DFT results

DFT (PBEsol) run on Ga4Al4N7As [Cm], Hg substituting for Al (site 3 of 4), 25% Hg (remark: doubtful: the k-mesh, or the interpolation on it, may be too coarse) finished: N(E) within ~0.4 eV of EF = 0.164 states/eV per atom
r2SCAN meta-GGA run on La₂Pd₃TiGe₄ (lanthanum palladium titanium germanide) [P4̄m2, no. 115] finished: N(E) within ~0.4 eV of EF = 0.459 states/eV per atom
HSE06 hybrid DFT run on LuCu₂Si₂ (lutetium copper silicide) [I4/mmm, no. 139], neutral Cu-on-Si antisite, 25-atom supercell finished: N(E) within ~0.4 eV of EF = 0.230 states/eV per atom
DFT (PBEsol) run on ZrCuSiP [P4/nmm, no. 129], Co substituting for Cu, 1 of 8 replaced (remark: doubtful) finished: N(E) within ~0.4 eV of EF = 0.274 states/eV per atom